Computed values

gas-phase reaction WOCl₃F + HCl → WOCl₄ + HF
functional: ωB97X-D3(BJ)
length of the newly formed W–Cl bond in the first product: 2.28 angstrom
MBO(W–Cl) for the new bond in the first product: 1.10
first product's Hirshfeld charge on tungsten: 0.69 e
length of the new hydrogen–fluorine bond in the second reaction product: 0.93 angstrom
H–F Mayer bond order in the second product (new bond): 0.97

WO₂(CH₃)Cl···In(CH₃)₂Cl product complex formed by gas-phase ligand exchange between WO₂Cl₂ and In(CH₃)₃, singlet
functional: ωB97X-D3(BJ)
r_W–Cl (bond cleaved in the reaction): 2.57 angstrom
MBO(W–Cl) for the bond broken during the reaction: 0.50
r_In–C (bond cleaved in the reaction): 5.03 angstrom
MBO(In–C) for the bond broken during the reaction: 0.00
distance between the W and C atoms that become bonded in the reaction: 2.11 angstrom
Mayer bond order for the tungsten–carbon bond established in the course of the reaction: 1.05

reaction intermediate along the gas-phase insertion pathway from WO₂Cl₂ and GeH₂ to WO₂(GeH₂Cl)Cl, singlet, with both the old and the new bonds
functional: ωB97X-D3(BJ)
r_W–Cl (bond cleaved in the reaction): 2.60 angstrom
MBO(W–Cl) for the bond broken during the reaction: 0.43
distance between the W and Ge atoms that become bonded in the reaction: 2.55 angstrom
Mayer bond order for the tungsten–germanium bond established in the course of the reaction: 0.77
distance between the Ge and Cl atoms that become bonded in the reaction: 2.28 angstrom
Mayer bond order for the germanium–chlorine bond established in the course of the reaction: 0.73

transition state for formation of WO₂(SiCl₃)Cl and SiCl₄ from WO₂Cl₂ and Si₂Cl₆ by homogeneous vapor-phase silylation, singlet path
functional: ωB97X-D3(BJ)
breaking W–Cl bond length: 2.48 angstrom
order of the breaking tungsten-chlorine bond from Mayer analysis: 0.59
scissile Si–Si bond length: 2.64 angstrom
Mayer BO (Si-Si, breaking): 0.59
r_W–Si (forming bond): 2.82 angstrom
MBO of the forming W–Si bond: 0.28

gas-phase reaction WH₃(O)Cl + H₂ → WH₄(O) + HCl
functional: ωB97X-D3(BJ)
d(W-Cl) for the reacting bond of reactant 1: 2.27 angstrom
Mayer's bond order for the reacting tungsten-chlorine bond in the first-listed reactant: 1.09
Hirshfeld charge q_W in reactant 1: 0.56 e
d(H–H) of the reacting bond in the second reactant: 0.76 angstrom
H–H Mayer BO (reacting bond of reactant 2): 1.00

the gas-phase ligand exchange WH2Cl4 + BH3 → WH3Cl3 + BH2Cl
functional: ωB97X-D3(BJ)
d(W-Cl) for the reacting bond of reactant 1: 2.29 angstrom
Mayer's bond order for the reacting tungsten-chlorine bond in the first-listed reactant: 1.09
Hirshfeld charge q_W in reactant 1: 0.48 e
reacting B-H bond distance in reactant 2: 1.20 angstrom
Mayer's bond order for the reacting boron-hydrogen bond in the second-listed reactant: 0.98
Hirshfeld charge on B in the second reactant: 0.18 e

WH₂(O)₂···SiH₃Cl product complex formed by gas-phase ligand exchange between WH(O)₂Cl and SiH₄, singlet
functional: ωB97X-D3(BJ)
r_W–Cl (bond cleaved in the reaction): 2.69 angstrom
MBO(W–Cl) for the bond broken during the reaction: 0.32
r_Si–H (bond cleaved in the reaction): 2.63 angstrom
MBO(Si–H) for the bond broken during the reaction: 0.03
distance between the W and H atoms that become bonded in the reaction: 1.74 angstrom
Mayer bond order for the tungsten–hydrogen bond established in the course of the reaction: 0.92

WCl₄F₂ + HF → WCl₃F₃ + HCl protolysis transition state in the gas phase, singlet path
functional: ωB97X-D3(BJ)
breaking W–Cl bond length: 2.72 angstrom
order of the breaking tungsten-chlorine bond from Mayer analysis: 0.51
breaking H–F bond length: 1.22 angstrom
order of the breaking hydrogen-fluorine bond from Mayer analysis: 0.34
r_W–F (forming bond): 2.10 angstrom
MBO of the forming W–F bond: 0.54

WO₂(NH₂)Cl + NH₃ → WO₂(NH₂)₂ + HCl protolysis transition state in the gas phase, singlet path
functional: ωB97X-D3(BJ)
breaking W–Cl bond length: 3.12 angstrom
order of the breaking tungsten-chlorine bond from Mayer analysis: 0.23
breaking H–N bond length: 1.44 angstrom
order of the breaking hydrogen-nitrogen bond from Mayer analysis: 0.28
r_W–N (forming bond): 2.05 angstrom
MBO of the forming W–N bond: 0.83

gas-phase reaction WO₂ClF + HF → WO₂F₂ + HCl
functional: ωB97X-D3(BJ)
d(W-Cl) for the reacting bond of reactant 1: 2.25 angstrom
Mayer's bond order for the reacting tungsten-chlorine bond in the first-listed reactant: 1.09
Hirshfeld charge q_W in reactant 1: 0.89 e
reacting H-F bond distance in reactant 2: 0.93 angstrom
Mayer's bond order for the reacting hydrogen-fluorine bond in the second-listed reactant: 0.97

reactant adduct in the vapor-phase ligand-exchange step WH₂Cl₃ + SiH₄ → WH₃Cl₂ + SiH₃Cl, doublet
functional: ωB97X-D3(BJ)
r_W–Cl (bond cleaved in the reaction): 2.30 angstrom
MBO(W–Cl) for the bond broken during the reaction: 1.03
r_Si–H (bond cleaved in the reaction): 1.53 angstrom
MBO(Si–H) for the bond broken during the reaction: 0.63
distance between the W and H atoms that become bonded in the reaction: 1.92 angstrom
Mayer bond order for the tungsten–hydrogen bond established in the course of the reaction: 0.29

the reactant complex of the gas-phase protolysis WO(CH3O)2Cl2 + CH3OH → WO(CH3O)3Cl + HCl, singlet
functional: ωB97X-D3(BJ)
r_W–Cl (bond cleaved in the reaction): 2.39 angstrom
MBO(W–Cl) for the bond broken during the reaction: 0.88
r_H–O (bond cleaved in the reaction): 0.97 angstrom
MBO(H–O) for the bond broken during the reaction: 0.93
distance between the W and O atoms that become bonded in the reaction: 2.42 angstrom
Mayer bond order for the tungsten–oxygen bond established in the course of the reaction: 0.24